1. hydroxylated m-HfO2(-111) with terminal and bridging OH coverages of 2.3 and 2.3 nm⁻², C atom (in C3H9Si; bonded to 3 H and Si; one of 3 alike) of reacted SiMe3F (split into C3H9Si (on O) and F (on Hf)), areal coverage of 0.76 per square nanometer: PBEsol ΔSCF on r²SCAN+rVV10 geometries (remark: its lab check passed, but had no case like this; other products may be lower) core-level C 1s binding energy (from the vacuum level of the adsorbate-free surface, calibrated to one measured line) 289.81 eV
2. surface reaction HfNBr3_ads → HfNBr2_ads + Br_ads on HfN(100), Hf/N termination: rev-vdW-DF2 (remark: this method missed its lab check) activation barrier from the adsorbed reactant 0.46 eV
3. anatase TiO2 co-doped with 1 Zn and 1 W on Ti sites per 16 formula units, lowest-energy configuration found, zero stress, space group Pmm2, ideal anatase axes a ≤ b: DFT (PBEsol) (remark: the same calculation in PBEsol on the r2SCAN+rVV10 structure missed its lab check) optical permittivity along a 6.70, optical permittivity along b 6.63, optical permittivity along c 6.01
4. ordered Ga0.875Al0.125As [F-43m, cubic], Si_Ga, alloy with ordered site occupancy, 4a crystallographic site with 4 adjacent arsenic atoms, 2.46 Å away on average, μ_i set to the energy per atom of each pure element: HSE06 hybrid DFT (remark: not checked against measurements) formation energy with Fermi level in mid gap 0.95 eV, most stable charge with Fermi level in mid gap 1 e, formation energy with Fermi level at valence band top (charge +1) 0.21 eV
5. diamond cubic silicon, Ga_Si–Cr_i, charge +1, spin 2, about Cs symmetry, nucleus: Cr with 1 Ga at 2.46 Å and 9 Si at 2.52 to 2.82 Å, part of the defect and with the most spin: HSE06 hybrid DFT (remark: transition-metal guests' couplings missed their lab check; the orbital term is left out, and may be large) isotropic ⁵³Cr hyperfine coupling a 17.7 MHz, axial ⁵³Cr hyperfine coupling b (A∥ = a + 2b) -3.17 MHz
6. ruthenium aluminide [Pm-3m, cubic], B on Al's site near Al on Ru's site: DFT (PBEsol) (remark: not checked against measurements) formation energy relative to that of off-center B on Ru's site -0.76 eV
7. wurtzite zinc oxide [P6_3mc, hexagonal], Cu_Zn–Sn_Zn, charge +2, spin 1/2, about C1 symmetry, nucleus: Cu with 4 O at 1.89 to 2.30 Å, part of the defect and with the most spin: HSE06 hybrid DFT (remark: not checked against measurements) quadrupole coupling eQVzz/h of ⁶³Cu 100 MHz, field-gradient asymmetry η 0.23
8. single Os atom adsorbed on the bare (001) surface of W2N in the tetragonal β-Mo2N structure: r²SCAN+rVV10 (remark: this method missed its lab check on metal adatoms; the adatom is metastable, as it's lower once it enters or rearranges the surface; the slab's magnetism may be an artefact; the surface is metastable, as it has a lower form) adsorption energy from the free atom (negative if bound) -6.807 eV
9. hydroxylated hexagonal La2O3(0001) (10.0 OH/nm²), Hf atom (in C9H24HfN3; bonded to 3 N, and to 2 O of the surface) of the adsorbed product of the step O-H* + Hf(NEtMe)4 → O-Hf(NEtMe)3* + HNEtMe, areal coverage of 0.83 per square nanometer: HSE06 ΔSCF on r²SCAN+rVV10 geometries (remark: its lab check passed, but had no case like this; one of several forms of this termination; the surface is metastable, as it has a lower form; its calibration, in a metal, may not carry over; the product may have lower forms; a little less sure, as it converged slowly; less sure for a transition metal in a compound) core-level Hf 4f7/2 binding energy (from the vacuum level of the adsorbate-free surface, calibrated to one measured line) 18.80 eV
10. reaction HF + Ga(OH)2(NHGaF(OH)(H2O))(H2O) → Ga(OH)2(NH2)(H2O) + GaF2(OH)(H2O) in water, 1 M in pure H2O, no dissociation, no explicit solvent waters: ωB97M-V/C-PCM//B3LYP-D4 (remark: checked against only a few measurements) Gibbs energy of reaction at 25 °C -31.4 kJ/mol
11. tantalum [P4_2/mnm, tetragonal], B at a vacancy trap site, energetically preferred inequivalent Ta site, equilibrium vacancies, partial pressures of B2H6 and H2 both 1 bar, compound formation excluded: r²SCAN+rVV10 on rescaled r²SCAN geometries (remark: not checked against measurements; beyond the dilute limit, so only a formal value) log10 of the solubility in B atoms per host atom (400 °C) 0.0, log10 of the solubility in B atoms per host atom (800 °C) 2.4
12. transition state in the aqueous cleavage of the Ge-Si bond of GeH2(OH)-SiH3 (a cluster model of SiGe) by HF with H3O⁺, 3 further explicit waters, etchant at 1 mol/L, its parts already together, direct path with no adduct; at this point: Ge-F forms, Ge-Si breaks and 3 H transfers: B3LYP-D4/C-PCM Ge-Si distance (bond to the leaving group) 3.061 Å, magnitude of the imaginary frequency 359 cm-1, Ge-F distance (forming bond) 1.850 Å, angle between the forming bond and the bond to the leaving group 168 degrees